Computed values

With DFT (r2SCAN), we obtain for the α-AlCaF5(11-2) surface (space group C2/c) a surface energy γ of 0.50 J m⁻². With r²SCAN+rVV10, without spin-orbit coupling, over all directions, we obtain for AgCs2SbBr6 double perovskite an average electron effective mass of 0.28 m₀. With r²SCAN, for the best-conducting or the mean polarisation, we obtain for ZnTiHfN (space group Cmcm) (remark: above a zero of ε1 at 1.55 eV that is too damped to count) a lowest plasmon energy (best-conducting or mean polarization) of 16.42 eV. Calculations on ordered In0.25Ga0.75Se (space group P63mc) with DFT (r2SCAN) yield a mass per unit volume of 4.93 g/cm^3, an energy above the convex hull of competing phases of 20 meV/atom and a cohesive energy of the solid of 3.30 eV per atom. With r²SCAN, from the optical spectrum, we obtain for Ni a Drude plasma frequency of 7.79 eV. Experimentally, Ni (Fm-3m) has a plasma energy of 4.9 eV. With r²SCAN+DMFT at 600 K with no U on the anions and a fixed double counting, we obtain for orthorhombic FeMnP a DMFT-calculated visible light transmission (VLT) through a 10 nm metal layer of 26 %, a paramagnetic gap from the DMFT optics calculation of 0.0 eV, a ratio of DMFT to DFT optical spectral weight up to 0.5 eV of 119 %, an absorption coefficient at a wavelength of 5000 nm from dynamical mean-field theory of 20.7 per μm, a reflectance at a wavelength of 5000 nm from dynamical mean-field theory of 78 % and a share of incident solar energy absorbed by a flat surface in DMFT of 45.4 %. With Boltzmann equation in r²SCAN, with Y's mass set to 164.9, we obtain for ScY3O6 (space group R-3) (temperature: 300, mass of: Y, mass: 164.9) a share of κ_lat due to interband phonon tunnelling at 300 K (r2SCAN, Boltzmann equation, mass substitution on one element) of 3.23 %, a four-phonon contribution to the total scattering rate of heat-carrying phonons at 300 K with one element's mass modified (BTE, r2SCAN) of 2.2 %, a mean free path above which phonons carry half of the heat at 300 K (Boltzmann transport equation, r²SCAN, altered mass for one element) of 133.5 nm, a lattice thermal conductivity along the a axis at 300 K from the Boltzmann transport equation in r2SCAN with the atomic mass of one element changed of 11.91 W/m-K, a κ_l,b (300 K, BTE, r2SCAN, mass substitution on one element) of 11.91 W/m-K and a lattice thermal conductivity along the c axis at 300 K (BTE, r2SCAN, one element's mass modified) of 10.38 W/m-K. Calculations on Pt2Te (space group P63/mmc) with Eliashberg theory (on r²SCAN's linear response, with PBEsol's spin-orbit correction) yield a linear specific heat coefficient γ_el (r2SCAN, incl. any SOC correction) of 5.44 mJ/(mol K²), an anisotropic Migdal–Eliashberg critical temperature T_c (r²SCAN, SOC-corrected where applicable) of 0.7 K, a r2SCAN electron-phonon coupling constant λ including any spin-orbit correction of 0.47, a T_c (iso. Eliashberg, r2SCAN, incl. any SOC correction) of 0.6 K, a r2SCAN London penetration depth λ_L in the clean limit, including any SOC correction of 44 nm and a ξ_0 (clean limit, r2SCAN + any SOC correction) of 1066 nm. With DFT (r2SCAN), we obtain for the GaSc5S4(001) surface (space group I4/m) a vacuum work function of 3.22 eV. Calculations on PtYSb (space group F-43m) with Boltzmann equation in the hybrid HSE06 yield a proportion of lattice thermal conductivity due to interband phonon tunnelling at 300 K (Boltzmann transport, HSE06) of 0.90 %, a lattice thermal conductivity anisotropy ratio κ_max/κ_min at 300 K (BTE, HSE06) of 1.00, a smallest principal value of the HSE06 BTE lattice thermal conductivity tensor at 300 K of 5.11 W/m-K, an average phonon linewidth as a percentage of frequency at 300 K from a BTE calculation at the HSE06 level of 0.97 % and a κ_l,avg (HSE06, T = 300 K) of 5.1 W/m-K. With DFT (r2SCAN), we obtain for Ni2HfSi3 (space group I4/mmm) a lowest Grüneisen coefficient of Brillouin-zone-centre vibrations with frequencies exceeding 50 cm⁻¹ of 0.40, a mode Grüneisen parameter γ_i for the highest zone-centre optical mode of 2.21, a pressure derivative of the highest zone-centre vibrational frequency of 8.12 cm⁻¹ per GPa, a maximum phonon frequency ω_max at the Gamma point (no NAC) of 510 cm⁻¹, a pressure coefficient of the highest-frequency Raman mode of 8.12 cm⁻¹ per GPa and a hydrostatic bulk modulus of 139 GPa. Calculations on AgMg2InTe4 (space group I-42m) (carriers: holes) with a model fitted to full electron-phonon transport (PBEsol, on bands fitted to HSE06's, with spin-orbit coupling) yield a maximum p-type power factor (direction-averaged, from a model fitted to full matrix elements) of 12 μW/(cm K²). With DFT (r2SCAN), we obtain for the BiSr2O4(130) surface (space group Pbam) a vacuum work function of 4.52 eV. Calculations on AlPd4Ni (space group Cmmm) with DFT (r2SCAN) yield a G-modulus of 61 GPa and an E of 165 GPa. With r²SCAN with the gap of HSE06, with independent particles, we obtain for LaAs2 (space group P21/c) a maximum refractive index over all polarization directions at a wavelength of 1310 nm of 4.28. Calculations on Ti4AlC3 (space group P63/mmc) with DFT (r2SCAN) yield a net spin moment of 0.00 Bohr magnetons per atom. Calculations on ZnGeTeO6 (space group P312) with DD-RSH-CAM with spin-orbit coupling yield a calculated DD-RSH-CAM minimum direct gap minus fundamental gap of 0.09 eV. Calculations on Bi4La2O9 (space group C2) with hybrid DFT (HSE06) yield a calculated direct band gap of 2.79 eV, a mass per unit volume of 8.25 g/cm^3 and an energy above the convex hull of competing phases of 75 meV/atom. Calculations on Y6P5 (space group C2/m) with DFT (r2SCAN) yield a G-modulus of 55 GPa and an E of 134 GPa. With DFT (r2SCAN), we obtain for the Cd3Ti4(105) surface (space group I4/mmm) a surface energy γ of 1.56 J m⁻². Calculations on Al2AsP (space group P-4m2) with DFT (r2SCAN) yield a LTC in the direction of easiest heat flow at 300 K from the phonon Boltzmann equation at the r2SCAN level of 69.50 W/m-K. Calculations on Y5SiSe4 (space group I4/m) with DFT (r2SCAN) yield a net spin moment of 0.00 Bohr magnetons per atom. Calculations on the Ga5Ni2Y(121) surface (space group Immm) (NM calculation) with DFT (PBEsol) yield a vacuum work function of 4.28 eV. With r²SCAN+U, we obtain for Cu2SrO2 (space group I41/amd) a formation energy per atom of -1.61 eV per atom.